Simulation summary

H-covered 4H-SiC(11-20), neutral S atom on C's site, 1.07 nm² cell | HSE06-D3(BJ)//r2SCAN+rVV10 (remark: r2SCAN+rVV10 missed its lab check; includes a rearrangement of the surface) | segregation energy from the fifth atomic layer to the fourth atomic layer (negative if favourable): -0.01 eV